First-principles data

1. clean Si(001)-2×1, band of the torsion of SiH2 bonded to Si (mixed with the rock of SiH2 bonded to Ge and Si; Ge-Si stretch of SiH2 bonded to Ge and Si; the higher in wavenumber of 2 such; one mode per cell) at the reacting site after the step Si2H6(g) → Si2H5* + H* (at the two atoms of one dimer (bare Si and bare Ge)), 2.4 nm² cell: PBEsol (remark: not checked against measurements; the product may have lower forms; rough, from few k-points) IR intensity per cell summed over both in-plane directions 15 km/mol
2. α-cristobalite SiO2(101) with 4.9 single silanols per nm², band of the O-H stretch of weakly hydrogen-bonded OH bonded to Si (one mode per cell) at the reacting site after the step O-H* + SiMe2(NMe2)2 → O-SiMe(NMe2)2* + CH4, 1.6 nm² cell: r²SCAN+rVV10 (remark: not checked against measurements; the product may have lower forms) infrared band strength per cell for out-of-plane polarisation 10 km/mol